At the DFT-PBEsol level, a neutral In vacancy in Sr2AuIn6 (P-3) (27-atom cell, from the pure elements) shows a formation enthalpy of 0.90 eV.
According to HISS, tetragonal V2W intermetallic (I4/mmm) has an average DOS within approximately ±0.4 eV of the Fermi level of 0.971 states/eV per atom.